When EtSH adsorbed on dried amorphous SiO2, with strained, exposed Si and 1.4 free OH per nm² (0.69 intact molecules per nm²) is calculated with RPA+rSE@PBEsol//r2SCAN+rVV10 (remark: the same calculation in CCSD(T)-corrected RPA+rSE missed its lab check; one small patch, and a learned potential made the glass; the surface is metastable, as it has a lower form; at best metastable, as a reacted form is lower in r2SCAN+rVV10), the adsorption energy (negative if bound) is -0.99 eV.